Simulation summary

DFT (r2SCAN) predicts that SrFeAuP in P4/nmm has a magnitude of ms(Fe) with SOC of 2.51 μ_B.